First-principles data

[AM05] trigonal Mn9Cu3C2N (P-3m1) (remark: doubtful: it includes the strain energy of another functional's geometry): alloy formation enthalpy from the Pm-3m parent compounds Mn3CuN and Mn3CuC = -4.446 meV per atom